[transition-state theory on rev-vdW-DF2//r2SCAN+rVV10] a-SiO2 with a surface OH coverage of 4.1 per nm², trimethoxy(phenyl)silane adsorbed, in-plane cell area 1.45 nm² (remark: not checked against measurements; one patch of a glass that a learned potential made; the slab has a lower form): Arrhenius activation energy of molecular desorption at 250 °C = 1.27 eV, log10 k_des (k_des in s⁻¹) for desorption of the intact molecule at 150 °C = 4.9, log10 k_des (k_des in s⁻¹) for desorption of the intact molecule at 250 °C = 7.8, log10 k_des (k_des in s⁻¹) for desorption of the intact molecule at 350 °C = 9.7, log10 k_des (k_des in s⁻¹) for desorption of the intact molecule at 450 °C = 11.1